Simulation summary

At the B3LYP-D4/C-PCM level, the second intermediate in the aqueous cleavage of the Si-O bond of Si(NH2)(OH)2-OSiH3 (a cluster model of silicon oxynitride) by HF (3 further explicit waters, etchant at 1 mol/L, associative path; at this point: adduct) shows a length of the Si–O bond to the leaving group of 1.716 Å, an internuclear separation R(Si–F) of the new bond of 1.716 Å and a bond angle between the newly attached and departing groups of 165 degrees. At the B3LYP-D4/C-PCM level, the third transition state in the aqueous cleavage of the Si-O bond of SiF3-OSiH3 (a cluster model of SiO2) by HF2⁻ with NH4⁺ (3 further explicit waters, etchant at 1 mol/L, its parts already together, associative path; at this point: Si-O breaks) shows a length of the Si–O bond to the leaving group of 3.049 Å and a magnitude of the imaginary vibrational frequency of 60 cm⁻¹. According to B3LYP-D4/C-PCM, the third transition state in the aqueous cleavage of the Si-O bond of Si(CH2SiH3)(OH)2-OSiH3 (a cluster model of a low-k film or a silane's monolayer) by HF with H3O⁺ (3 further explicit waters, etchant at 1 mol/L, its parts already together, associative path; at this point: H transfer) has a length of the Si–O bond to the leaving group of 1.827 Å and a magnitude of the imaginary vibrational frequency of 345 cm⁻¹. According to ωB97X-D3(BJ), an intermediate of the gas-phase reaction Si(OCH3)3(CH2CH2CH3) + Si(NH2)4 → Si(NH2)(OCH3)2(CH2CH2CH3) + Si(NH2)3(OCH3) (singlet, with both the old and the new bonds; second reactant: a molecular model of an amino group; surface modeled: silicon nitride) has a Si–O distance (bond broken in the reaction) of 1.88 Å, a Mayer bond order of the Si–O bond broken in the reaction of 0.65, a Si–N distance (bond broken in the reaction) of 1.87 Å, a Mayer bond order of the Si–N bond broken in the reaction of 0.76, a d(Si–N) for the bond formed by the reaction of 1.87 Å and a Mayer bond order for the silicon–nitrogen bond established in the course of the reaction of 0.83. According to ωB97X-D3(BJ), the gas-phase reaction Si(CH3)3(OCH3) + SiF(OH)(OSiH3)2 → Si(CH3)3(OSiF(OSiH3)2) + CH3OH (second reactant: a molecular model of a silanol beside a fluoride; surface modeled: silica) has a length of the new silicon–oxygen bond in the first reaction product of 1.67 Å, a Mayer bond order (MBO) of the newly formed Si–O bond in the first product of 1.02, a partial charge on the reaction-site silicon of the first product (Hirshfeld) of 0.46 e, a r_H–O (new bond in product 2) of 0.96 Å and a Mayer bond order of the new H-O bond in the second product of 0.98. At the B3LYP-D4/C-PCM level, the second transition state in the aqueous cleavage of the Si-O bond of Si(OH)-O at a corner of the cage Si4O6, whose other corners bear H (a cluster model of SiO2) by F⁻ (3 further explicit waters, etchant at 1 mol/L, associative path; at this point: Si-O breaks) shows a length of the Si–O bond to the leaving group of 2.206 Å and a magnitude of the imaginary vibrational frequency of 168 cm⁻¹. At the B3LYP-D4/C-PCM level, the intermediate in the aqueous cleavage of the Si-O bond of SiH(SiH3)2-OH (a cluster model of silicon) by HF with H3O⁺ (3 further explicit waters, etchant at 1 mol/L, its parts already together, associative path; at this point: adduct) shows a length of the Si–O bond to the leaving group of 2.439 Å, an internuclear separation R(Si–F) of the new bond of 1.703 Å and a bond angle between the newly attached and departing groups of 175 degrees. According to B3LYP-D4/C-PCM, the second TS of hydrolytic Si–O bond scission by H2O in aqueous Si(OH)₃-OSi(OH)F₂ (a molecular model of SiO₂) (3 further explicit waters, in pure water, associative path; at this point: Si-O breaks and H transfer) has a length of the Si–O bond to the leaving group of 2.040 Å and a magnitude of the imaginary vibrational frequency of 528 cm⁻¹. At the B3LYP-D4/C-PCM level, the fourth transition state in the aqueous cleavage of the Si-O bond of SiF3-OSi(OH)3 (a cluster model of SiO2) by water (helped by HF) (3 further explicit waters, etchant at 1 mol/L, associative path; at this point: Si-O breaks) shows a length of the Si–O bond to the leaving group of 2.195 Å and a magnitude of the imaginary vibrational frequency of 116 cm⁻¹. At the B3LYP-D4/C-PCM level, the second transition state in the aqueous cleavage of the Si-O bond of C8H24O4Si4 (SMILES C[Si]1(C)O[Si](C)(C)O[Si:1](C)(C)[O:2][Si](C)(C)O1, between its mapped atoms) by acid hydrolysis with H3O⁺ (3 further explicit waters, etchant at 1 mol/L, associative path; at this point: Si-O breaks and H transfer) shows a length of the Si–O bond to the leaving group of 2.208 Å and a magnitude of the imaginary vibrational frequency of 65 cm⁻¹. According to B3LYP-D4/C-PCM, the third transition state in the aqueous cleavage of the Si-O bond of SiF3-OH by OH⁻ (3 further explicit waters, etchant at 1 mol/L, associative path; at this point: 2 H transfers) has a length of the Si–O bond to the leaving group of 1.846 Å and a magnitude of the imaginary vibrational frequency of 1200 cm⁻¹. At the B3LYP-D4/C-PCM level, the first transition state for Si-O bond cleavage by HF with H₃O⁺ in the SiO₂ cluster model Si(OH)F₂-OSi(OH)₃ in water (3 further explicit waters, etchant at 1 mol/L, its parts already together, associative path; at this point: Si-F forms) shows a length of the Si–O bond to the leaving group of 1.617 Å, a magnitude of the imaginary vibrational frequency of 187 cm⁻¹, a forming Si–F bond distance of 2.231 Å and an angle between the incoming and leaving groups at the reaction center of 83 degrees. At the B3LYP-D4/C-PCM level, the first transition state in the aqueous cleavage of the Si-O bond of Si(OH)3-OSi(OH)3 (a cluster model of SiO2) by water (helped by H2PO4⁻) (3 further explicit waters, etchant at 1 mol/L, associative path; at this point: Si-O forms and H transfer) shows a length of the Si–O bond to the leaving group of 1.663 Å, a magnitude of the imaginary vibrational frequency of 492 cm⁻¹, a forming Si–O bond distance of 1.860 Å and an angle between the incoming and leaving groups at the reaction center of 84 degrees. According to B3LYP-D4/C-PCM, the third transition state in the aqueous cleavage of the Si-O bond of Si(OH)3-OSi(OH)F2 (a cluster model of SiO2) by HF with H3O⁺ (3 further explicit waters, etchant at 1 mol/L, its parts already together, associative path; at this point: Si-O breaks and H transfer) has a length of the Si–O bond to the leaving group of 2.220 Å and a magnitude of the imaginary vibrational frequency of 116 cm⁻¹. According to ωB97X-D3(BJ), the gas-phase reaction Si(OCH3)3(CH2CH2CH3) + HOSiH2OSiH2OH → Si(OCH3)2(CH2CH2CH3)(OSiH2OSiH2OH) + CH3OH (second reactant: a molecular model of a pair of neighbouring silanols; surface modeled: silica) has a length of the new silicon–oxygen bond in the first reaction product of 1.62 Å, a Mayer bond order (MBO) of the newly formed Si–O bond in the first product of 1.17, a partial charge on the reaction-site silicon of the first product (Hirshfeld) of 0.53 e, a r_H–O (new bond in product 2) of 0.96 Å and a Mayer bond order of the new H-O bond in the second product of 0.98. According to B3LYP-D4/C-PCM, the second intermediate in the aqueous cleavage of the Si-O bond of Si(OH)3-OH by two HF (3 further explicit waters, etchant at 1 mol/L, its parts already together, associative path; at this point: adduct) has a length of the Si–O bond to the leaving group of 1.854 Å, an internuclear separation R(Si–F) of the new bond of 1.710 Å and a bond angle between the newly attached and departing groups of 179 degrees. At the B3LYP-D4/C-PCM level, the second transition state in the aqueous cleavage of the Si-O bond of SiF3-OSi(CH3)3 (a cluster model of a silylated oxide or low-k film) by H3PO4 (3 further explicit waters, etchant at 1 mol/L, associative path; at this point: Si-O forms) shows a length of the Si–O bond to the leaving group of 1.671 Å, a magnitude of the imaginary vibrational frequency of 56 cm⁻¹, a forming Si–O bond distance of 2.869 Å and an angle between the incoming and leaving groups at the reaction center of 75 degrees. According to B3LYP-D4/C-PCM, the first transition state in the aqueous cleavage of the Si-O bond of Si(OSi(OH)3)2(OH)-OSi(OH)3 (a cluster model of SiO2) by HF with H3O⁺ (3 further explicit waters, etchant at 1 mol/L, its parts already together, associative path; at this point: Si-F forms and H transfer) has a length of the Si–O bond to the leaving group of 1.634 Å, a magnitude of the imaginary vibrational frequency of 183 cm⁻¹, a forming Si–F bond distance of 2.115 Å and an angle between the incoming and leaving groups at the reaction center of 83 degrees. At the B3LYP-D4/C-PCM level, the first transition state in the aqueous cleavage of the Si-O bond of Si(CH3)(OH)2-OSi(OH)3 (a cluster model of a low-k organosilicate) by HF with H3O⁺ (3 further explicit waters, etchant at 1 mol/L, its parts already together, associative path; at this point: Si-F forms and 2 H transfers) shows a length of the Si–O bond to the leaving group of 1.636 Å, a magnitude of the imaginary vibrational frequency of 239 cm⁻¹, a forming Si–F bond distance of 2.190 Å and an angle between the incoming and leaving groups at the reaction center of 85 degrees. According to ωB97X-D3(BJ), the gas-phase reaction Si(OCH3)3(CH2CH2CH3) + cyclo[OSiH2OSiH2OSiH2OSiH2] → Si(OCH3)2(CH2CH2CH3)(OSiH2OSiH2OSiH2OSiH2OCH3) (second reactant: a molecular model of a siloxane ring of four Si; surface modeled: silica) has a d(Si-O) for the reacting bond of reactant 1 of 1.64 Å, a Mayer bond order in reactant 1 of the Si–O bond involved in the reaction of 1.21, a Hirshfeld stockholder charge of the first reactant's silicon atom of 0.51 e, a r(Si-O) for the reacting bond of reactant 2 of 1.63 Å, a Mayer bond order of the reacting Si-O bond in the second reactant of 1.12 and a q_Hirshfeld(Si) at the reaction site in reactant 2 of 0.5 e. At the ωB97X-D3(BJ) level, the transition state of the gas-phase ligand exchange Nb(CH3O)5 + Si2H6 → NbH(CH3O)4 + CH3OSiH2SiH3 (singlet path) shows a forming Si–O bond length of 1.85 Å and a forming-bond Si-O Mayer BO of 0.59. At the B3LYP-D4/C-PCM level, the intermediate in the aqueous cleavage of the Si-O bond of Si(C2H5)(OH)2-OSiH3 (a cluster model of a low-k film or a silane's monolayer) by HF2⁻ (3 further explicit waters, etchant at 1 mol/L, associative path; at this point: adduct) shows a length of the Si–O bond to the leaving group of 1.733 Å, an internuclear separation R(Si–F) of the new bond of 1.843 Å and a bond angle between the newly attached and departing groups of 173 degrees. At the B3LYP-D4/C-PCM level, the third intermediate in the aqueous cleavage of the Si-O bond of Si(NHSiH3)2(OH)-OSiH3 (a cluster model of silicon oxynitride) by water (helped by H3PO4) (3 further explicit waters, etchant at 1 mol/L, associative path; at this point: adduct) shows a length of the Si–O bond to the leaving group of 1.925 Å. At the PBE0-D3(BJ) level, gaseous Si(OMe)3(dmae) (dmae: 2-dimethylaminoethoxo) shows a d(Si-O), centre to ligand of 1.626 Å, a d(Si-N), centre to ligand of 3.115 Å, a partial charge on the central Si from IAO population analysis of 1.81 e and a q_Bader(Si), central atom of 3.27 e.